Computed values

## PtIn2GeO6 (space group R3), [0001] axis strained uniaxially by +1.2%
r2SCAN results
strain energy per atom: 0.649 meV per atom
uniaxial stress (tension positive): 1.464 GPa

## InGa3P2Sb2 (space group Cmm2), [100] axis strained uniaxially by +3%
r2SCAN results
strain energy per atom: 6.482 meV per atom
uniaxial stress (tension positive): 2.673 GPa

## V5Ru2Fe (space group I4/mmm), +2% [001] uniaxial strain, lateral dimensions fixed
MACE-MPA-0 (machine-learned potential) results
strain energy per atom: 6.033 meV per atom
uniaxial stress (tension positive): 7.254 GPa

## BaSrNiSbO6 (space group F-43m), ε_biax = -1% in the (001) plane
PET-MAD-S 1.6 (machine-learned potential) results
strain energy per atom: 1.720 meV per atom
direction-averaged in-plane stress σ_ip (positive for tension): -2.197 GPa